Calculated properties

When the etch step (*Si)2(*SiH)Si(NH2) + HF(g) + H2O(g) → (*Si)2SiF(NH2) + *SiH2 + H2O(g) (HF breaking the Si-Si dimer bond, with H2O as the proton's relay) on Si(100)-(2×1), with one NH2 and one H on each dimer, and every NH2 on the same side of the row (1.18 nm² cell) is calculated with transition-state theory on RPBE//r2SCAN+rVV10 (remark: r2SCAN+rVV10 missed its lab check on barriers), the log10 of the rate constant in s⁻¹ for reaction from the adsorbed state at 25 °C is -21.0, the log10 of the rate constant in s⁻¹ for reaction from the adsorbed state at 250 °C is -6.4 and the log10 of the rate constant in s⁻¹ for reaction from the adsorbed state at 600 °C is 1.4.
We ran transition-state theory on RPBE//r2SCAN+rVV10 on the etch step *NH2 + *NH → *N + NH3(g) (NH3 forming from NH2 and a neighbouring NH; once the site has reacted with 3 HBr) on bare β-Si3N4(0001) slab (periodic slab with a lateral area of 1.50 nm²) (remark: not checked against measurements; the initial surface may have a lower form; the surface is metastable, as it has a lower form) and found that its common logarithm of the barrier-crossing rate coefficient in s⁻¹ at 25 °C is -3.8, its common logarithm of the barrier-crossing rate coefficient in s⁻¹ at 250 °C is 3.5 and its common logarithm of the barrier-crossing rate coefficient in s⁻¹ at 600 °C is 7.4.
When the reaction O-SiH2Me* + O3 → O-SiH2(OOOMe)* (oxidant's insertion; following O-H* + SiH3Me → O-SiH2Me* + H2; the grafted Si is bonded to one O of the surface) on α-cristobalite SiO2(101) surface with a single-silanol density of 4.9 nm⁻² (1.63 nm² slab cell) is calculated with transition-state theory on HSE06-D3(BJ)//r2SCAN+rVV10 (remark: not checked against measurements; a lower path may exist; one determinant describes ozone poorly), the log10 of the rate constant in s⁻¹ from the adsorbed state at 300 °C is 2.5 and the log10 of the rate constant in s⁻¹ from the adsorbed state at 400 °C is 3.8.
We ran transition-state theory on HSE06-D3(BJ)//r2SCAN+rVV10 on the reaction AsH* → As* + H* (decomposition of an adsorbed fragment; the group's H moves to a surface Ge atom that is two bonds from its site) bridging the two atoms of one dimer (Ge and Ge) on otherwise unpassivated Ge(001)-(2×1) (2.56 nm² slab cell) (remark: r2SCAN+rVV10 missed its lab check on barriers) and found that its lg(k/s⁻¹) at 300 °C is 2.6, its lg(k/s⁻¹) at 400 °C is 4.2 and its lg(k/s⁻¹) at 500 °C is 5.3.